Computed values

## Hf3V3Al6C10 (#164), biaxial ε_∥ = -1.5%, (0001) plane
DFT (PBE) results
computed energy band gap: 0.00 eV

## Ga2InN3 (#146)
HSE06 hybrid DFT results
computed energy band gap: 1.98 eV

## nickel diarsenide (#225), +1% [110] uniaxial strain
DFT (PBEsol) results
computed energy band gap: 0.00 eV
measured: unstrained NiAs2 (β, rammelsbergite, marcasite type, Pnnm): band gap = 0.05 eV (ceramic, thermal gap, approximate, from data at 400-500 K, resistivity vs temperature)

## Sr3Ti2PbO9 (#123)
DFT-LDA results
computed energy band gap: 0.89 eV

## Ni7Au (#123), biaxially strained by -4.5% in the (001) plane, cell otherwise fixed
DFT (PBE) results
computed energy band gap: 0.00 eV

## In2Ga2N3As (#25), biaxial ε_∥ = +1%, (100) plane
DFT (PBEsol) results
computed energy band gap: 0.00 eV

## anatase-type zirconia
DFT-LDA results
computed energy band gap: 3.88 eV
measured: ZrO2 (phase not stated): band gap = 5.8 eV (gate oxide)

## Li3Fe3PdO8 (R-3m)
HSE06 hybrid DFT results
computed energy band gap: 2.61 eV